DFT results

Ba₂MgPd₄In₃ (space group C222), La_Ba center, substitution level 1/6 by r²SCAN → lattice constant a 6.726 Å, lattice constant b 6.762 Å, lattice constant c 10.67 Å, mean distance from the doped site to its 18 nearest neighbours 3.609 Å, change in volume per atom -1.192 %
PtCu₂Al (space group C2/m), (010) slab, d_slab = 8.3 Å by LDA (remark: doubtful) → density of states within about 0.2 eV of the Fermi level 0.386 states/eV per atom
Mg₃Y₂Au₄ (space group P3̄m1) by r²SCAN → volume 21.0 Å³ per atom
TiSnSi2O8 (space group Pmmm) by rigid-ion Morse (force field) → shear modulus (Hill average) 97.73 GPa, Young's modulus (Hill average) 260.7 GPa, highest zone-centre vibration of the computed cell 988.7 cm⁻¹, Poisson's ratio (Hill average) 0.334, longitudinal speed of sound in a polycrystal 8.889 km/s, transverse speed of sound in a polycrystal 4.437 km/s
Mg₄Pt₃ (space group R3̄m) by PBEsol → lowest optical phonon at the zone centre (negative if imaginary) 65.77 cm⁻¹
Al₂B₅N₇ (space group Cm), neutral V_B center (site 1 of 3), periodic cell with 42 atoms by GW (G0W0@r²SCAN) (remark: doubtful) → calculated widest gap near the Fermi level 1.423 eV
In₃Ga₃S₂Te₄ (space group Cm), 2D slab, 2-layer by r²SCAN+D3(BJ) → calculated smallest direct gap 1.514 eV
Ga₇P₃As₃Sb (space group Cm), neutral Sb_As center (site 3 of 3), 42-atom cell, chemical potentials of the pure elements by TM (remark: doubtful: it includes the strain energy of another functional's geometry) → formation energy 0.65 eV
Mg₂ZrIr₃ (space group Cmmm), (010) slab, d_slab = 20.1 Å by r²SCAN → work function 4.48 eV
InAl5As2Sb4 (space group P3m1), Si substituting for Al (site 3 of 5), 1 in 20 by LDA (remark: doubtful: the moment doesn't fit the electron count, so bands are partly filled on this k-mesh) → net spin moment of the cell 0.567 μB, largest spin moment on one atom 0.077 μB
NaF₃ (space group R3̄m), (112̄0) slab, d_slab = 5.6 Å by PBEsol → surface energy 0.24 J/m²
B19 TiAu by MACE-MPA-0 (machine-learned potential) → shear modulus (Hill average) 37.40 GPa, Young's modulus (Hill average) 102.7 GPa, Poisson's ratio (Hill average) 0.373, longitudinal speed of sound in a polycrystal 3.931 km/s, transverse speed of sound in a polycrystal 1.769 km/s, elastic Debye temperature 231.0 K
Ru₆Al₄SiGe (space group C2/m) by LDA → density of states within about 0.4 eV of the Fermi level 0.569 states/eV per atom
ZrTiNi₂InSb (space group Fdd2) by r²SCAN → calculated band gap 0.55 eV
CsTl2NbTe4 (space group I-42m) by HSE06 → formation energy -0.60 eV per atom
Cu₂SiO₃ (space group Cmc2₁), (110) slab, d_slab = 14.0 Å by HSE06 → mean distance to the nearest neighbour 1.714 Å, distance between the film's outermost nuclei 14.01 Å, shortest distance between two atoms 1.578 Å